DFT results

Formula & Space group & System & Method & Remark & Result & measured \\
\hline
CSi₃ & P3m1 & - & DFT-PBEsol & - & a 3.360 Å; length of lattice vector c 5.926 Å; mass density 2.759 g/cc; average nearest-neighbour interatomic distance 2.021 Å; separation of the closest pair of atoms 1.914 Å & - \\
GeSi₂N₄ & Pm & carbon at the nitrogen position (C_N) (site 4 of 8), doped with 12.5% carbon & DFT-PBEsol & - & a 7.802 Å; b-axis length 2.995 Å; length of lattice vector c 7.760 Å; mean distance between the dopant and its 3 nearest neighbours 1.830 Å; atomic volume change ΔΩ/Ω_0 2.268 % & - \\
YScO3 & R3 & - & DFT-PBEsol & - & a 5.626 Å; length of lattice vector c 14.62 Å; mass density 4.519 g/cc; average nearest-neighbour interatomic distance 2.116 Å; average distance from Y to its 6 nearest neighbors 2.268 Å & YScO3 (perovskite, Pnma): density 4.931 g/cm³ (from unit-cell volume) \\
CaHCl & P63/mmc & - & DFT-PBE & - & a 3.847 Å; length of lattice vector c 8.171 Å & - \\
TiTaW2 & Cmm2 & - & DFT (LDA) & - & a 3.160 Å; b-axis length 4.513 Å; length of lattice vector c 8.923 Å; mass density 15.57 g/cc; average nearest-neighbour interatomic distance 2.701 Å; separation of the closest pair of atoms 2.680 Å & - \\
NbSeTe & P3̄m1 & - & PBE+D3(BJ) & - & a 3.525 Å; length of lattice vector c 12.96 Å; mass density 7.132 g/cc; average nearest-neighbour interatomic distance 2.653 Å; average interlayer spacing 6.479 Å & - \\
shandite (Ni₃Pb₂S₂) & - & cadmium at the lead position (Cd_Pb) (8-fold site), 1/8 substitution & DFT-r2SCAN & - & a 5.579 Å; length of lattice vector c 13.69 Å; mean distance between the dopant and its 8 nearest neighbours 2.839 Å; atomic volume change ΔΩ/Ω_0 -1.051 % & - \\
alpha-gallium germanium telluride & - & - & PBE+D3(BJ) & - & a 4.070 Å; length of lattice vector c 34.61 Å; mass density 5.418 g/cc; average nearest-neighbour interatomic distance 2.521 Å; average interlayer spacing 11.54 Å & a = 4.05, c = 34.65 Å (rhombohedral), density 5.46 g/cm³ (rhombohedral, calculated from lattice parameters, X-ray) \\
MoCrO₄ & Cmmm & - & DFT-PBE & not the ground state & a 6.494 Å; b-axis length 6.715 Å; length of lattice vector c 2.919 Å; mass density 5.529 g/cc; average nearest-neighbour interatomic distance 1.950 Å; separation of the closest pair of atoms 1.930 Å & - \\
InGaN₂ & P3m1 & - & DFT-PBEsol & - & a 3.350 Å; length of lattice vector c 16.48 Å & - \\
AgCu₅Sn₂ & Amm2 & gold at the copper position (Au_Cu) (site 1 of 3), doped with 10% gold & DFT-PBEsol & - & a 4.316 Å; b-axis length 5.752 Å; length of lattice vector c 9.743 Å; mean distance between the dopant and its 12 nearest neighbours 2.802 Å; atomic volume change ΔΩ/Ω_0 3.335 % & - \\
pyrite-type palladium diselenide & - & - & DFT-PBEsol & - & a 6.151 Å; mass density 7.546 g/cc; average nearest-neighbour interatomic distance 2.491 Å; separation of the closest pair of atoms 2.451 Å & PdSe2 (distorted pyrite-type orthorhombic, Pbca): density 6.77 g/cm³ \\